First-principles data

We ran PBE0-D3(BJ)//ωB97X-D3(BJ) on the gas-phase electron–SiClBrI₂ collision process yielding the SiClBrI⁺ fragment ion, a neutral I atom and 2 free electrons (remark: not checked against measurements) and found that its reaction threshold energy from thermochemistry at 0 K is 10.52 eV. We ran CCSD(T)//ωB97X-D3(BJ) on the polar dissociation of an isolated SiHBrI molecule to SiBrI⁺ and H⁻ by electron impact (remark: not checked against measurements) and found that its reaction threshold energy from thermochemistry at 0 K is 10.28 eV. When the gas-phase dissociative electron attachment e⁻ + TaS → Ta + S⁻ is calculated with ωB97M-V//ωB97X-D3(BJ) (remark: not checked against measurements; unsure, as CCSD(T) disagrees; includes a large, rough spin-orbit shift; a ground state's spin is unsure; an atom's spin-orbit lowering may be too small), the reaction threshold energy from thermochemistry at 0 K is 3.10 eV. When ion-pair production in the gas phase (e + AlH(OSiH₃) → AlH⁺ + SiH₃O⁻ + e) is calculated with B2GP-PLYP-D3(BJ)//ωB97X-D3(BJ) (remark: not checked against measurements), the reaction threshold energy from thermochemistry at 0 K is 9.33 eV. When the loss of Br⁻ from RuBr₂ on gas-phase electron attachment to leave neutral RuBr is calculated with PBE0-D3(BJ)//ωB97X-D3(BJ) (remark: not checked against measurements), the reaction threshold energy from thermochemistry at 0 K is 0.12 eV. We ran B2GP-PLYP-D3(BJ)//ωB97X-D3(BJ) on the gas-phase dissociative electron attachment e⁻ + In(NMe2) → In⁻ + NMe2 (remark: not checked against measurements; an atom's spin-orbit lowering may be too small) and found that its reaction threshold energy from thermochemistry at 0 K is 2.33 eV. When the gas-phase dissociative ionization e⁻ + VO2Br → VO2⁺ + Br + 2 e⁻ is calculated with CCSD(T)//ωB97X-D3(BJ) (remark: not checked against measurements; some of this molecule's thresholds have a large triples correction), the reaction threshold energy from thermochemistry at 0 K is 12.18 eV. When the NO₂⁻ + OH channel of dissociative attachment to HNO₃ in the gas phase (parent molecule: nitric acid) is calculated with CCSD(T)//ωB97X-D3(BJ) (remark: not checked against measurements), the reaction threshold energy from thermochemistry at 0 K is -0.23 eV. When the gas-phase ion-pair formation e⁻ + RuCp(CO) → Ru(CO)⁺ + Cp⁻ + e⁻ is calculated with r2SCAN-D4//ωB97X-D3(BJ) (remark: not checked against measurements), the reaction threshold energy from thermochemistry at 0 K is 9.60 eV. When the gas-phase dissociative ionization e⁻ + GeMe3(tBu) → GeMe3⁺ + tBu + 2 e⁻ is calculated with PBE0-D3(BJ)//ωB97X-D3(BJ) (remark: not checked against measurements), the reaction threshold energy from thermochemistry at 0 K is 9.16 eV. When electron-impact cracking of C₂HF gas to CF⁺ + CH + 2e⁻ (parent molecule: fluoroacetylene) is calculated with r2SCAN-D4//ωB97X-D3(BJ), the reaction threshold energy from thermochemistry at 0 K is 17.03 eV. When the gas-phase dissociative electron attachment e⁻ + Ga(CF3)2 → Ga(CF3)⁻ + CF3 is calculated with B2GP-PLYP-D3(BJ)//ωB97X-D3(BJ) (remark: not checked against measurements), the reaction threshold energy from thermochemistry at 0 K is 0.50 eV. We ran B2GP-PLYP-D3(BJ)//ωB97X-D3(BJ) on the gas-phase ion-pair formation e⁻ + Ru(allyl)(CO) → Ru(allyl)⁻ + CO⁺ + e⁻ (remark: not checked against measurements; a ground state's spin is unsure; lacks the spin-orbit correction) and found that its reaction threshold energy from thermochemistry at 0 K is 16.00 eV. When the gas-phase dissociative electron attachment e⁻ + ZrOI2 → ZrOI + I⁻ is calculated with B2GP-PLYP-D3(BJ)//ωB97X-D3(BJ) (remark: not checked against measurements), the reaction threshold energy from thermochemistry at 0 K is 0.85 eV. We ran ωB97M-V//ωB97X-D3(BJ) on dissociative attachment (e + In(OH) → OH⁻ + In, gas phase) (remark: not checked against measurements) and found that its reaction threshold energy from thermochemistry at 0 K is 2.29 eV. We ran CCSD(T)//ωB97X-D3(BJ) on the gas-phase dissociative electron attachment e⁻ + nPrNH2 → NH2CH2CH2⁻ + CH3 (parent molecule: propylamine) (remark: not checked against measurements) and found that its reaction threshold energy from thermochemistry at 0 K is 3.48 eV.